Calculated properties

oxygen interstitial close to the amorphous HfO2/amorphous In2O3 interface, 1.0 Å into the amorphous In2O3 from interface 1, bonded to 1 Hf + 2 In at charge +2, bonded to 2 Hf + 2 In at charge -2; r²SCAN (remark: one site in one model; the glass itself may hold the carrier; the defect moves or rebonds away from this site; not converged with the cell's size; the same calculation in HSE06 missed its lab check); (+2/0) charge transition level above the VBM of amorphous In2O3: 0.44 eV